{"formula": "Ru7B3", "sg": "P63mc", "xc": "the RPA on the rivals' mixture (on r²SCAN's orbitals)", "energy above the rivals' mixture by the RPA [meV per atom]": 66}
{"formula": "BaAgIn4", "sg": "Cmcm", "xc": "the RPA on the rivals' mixture (on r²SCAN's orbitals)", "energy above the rivals' mixture by the RPA [meV per atom]": 36}
{"formula": "TbPdSb₂", "sg": "#129", "xc": "the RPA on the rivals' mixture (on r²SCAN's orbitals)", "energy above the rivals' mixture by the RPA [meV per atom]": 47}
{"formula": "Ca₄PtO₆", "sg": "#167", "xc": "the RPA on the rivals' mixture (on r²SCAN's orbitals)", "energy above the rivals' mixture by the RPA [meV per atom]": 13}
{"formula": "Mo₃Ir", "sg": "#223", "xc": "the RPA on the rivals' mixture (on r²SCAN's orbitals)", "energy above the rivals' mixture by the RPA [meV per atom]": 82}
{"formula": "CaTaN₂", "sg": "#166", "xc": "the RPA on the rivals' mixture (on r²SCAN's orbitals)", "energy above the rivals' mixture by the RPA [meV per atom]": 21}
{"formula": "MgZnS₂", "sg": "#115", "xc": "the RPA on the rivals' mixture (on r²SCAN's orbitals)", "energy above the rivals' mixture by the RPA [meV per atom]": 36}
{"formula": "GeSiO4", "sg": "I-4", "xc": "the RPA on the rivals' mixture (on r²SCAN's orbitals)", "energy above the rivals' mixture by the RPA [meV per atom]": 67}
{"formula": "CuZn₂AlTe₄", "sg": "#121", "xc": "the RPA on the rivals' mixture (on r²SCAN's orbitals)", "energy above the rivals' mixture by the RPA [meV per atom]": 1}
{"formula": "Mg₅CdS₆", "sg": "#12", "xc": "the RPA on the rivals' mixture (on r²SCAN's orbitals)", "energy above the rivals' mixture by the RPA [meV per atom]": 26}